DFT results

At the SCAN level, a (11-20) slab of RbIrTe2 (space group No. 166) (d_slab = 8.2 Å) shows an EA of 2.96 eV.